Calculations on the product complex of the gas-phase ligand exchange Hf(CH3O)(CH3)3 + Al(CH3)3 → Hf(CH3)4 + Al(CH3O)(CH3)2 (singlet) with ωB97X-D3(BJ) yield a d(Hf–O) for the bond broken by the reaction of 2.09 Å, a Mayer bond order of the Hf–O bond broken in the reaction of 0.60, a d(Al–C) for the bond broken by the reaction of 4.25 Å, a Mayer bond order of the Al–C bond broken in the reaction of 0.00, a hafnium–carbon distance for the bond that the reaction forms of 2.22 Å and a Mayer bond order of the Hf–C bond formed in the reaction of 1.07.
With GGA-PBEsol, we obtain for the band of the rock of SiH2 bonded to C and Si (mixed with the motion of the slab's own bonds; one mode per cell) at the reacting site after the step SiH3CH3(g) → SiH2CH3* + H* (at the two atoms of one dimer (bare Si and bare Si)) on clean 2×1-reconstructed Si(001) surface (2.4 nm² per periodic cell) (remark: not checked against measurements; the product may have lower forms) an infrared intensity per cell for polarization perpendicular to the surface of 0.1 km/mol.